compound  system  theory  remark  result
a Si dangling bond (backed by three O) near the interface of SiO2 on Si(110)  4.3 Å into the amorphous SiO2 from interface 2, total charge 0, reaction: Si• + NH3 → Si-NH2 + H  hybrid DFT (HSE06)  one path at one site in one model; the bonds that change differ from those named; an end point may not be fully relaxed; not checked against measurements  transition-state energy relative to the isolated neutral dangling bond and gas-phase NH3 0.45 eV; FS energy referenced to the separated reactants, neutral dangling bond and gas-phase NH3 0.07 eV
SiO2 layer on Si0.75Ge0.25(110) strained to match silicon in-plane  Si dangling bond (backed by three Si, a centre of the Pb family) near the interface, 0.9 Å into the Si0.75Ge0.25 from interface 1, total charge 0, reaction: Si• + NH3 → Si-NH2 + H  RPBE  one path at one site in one model; the bonds that change differ from those named; the released atom ends up bonded, not free; not checked against measurements  transition-state energy relative to the isolated neutral dangling bond and gas-phase NH3 1.32 eV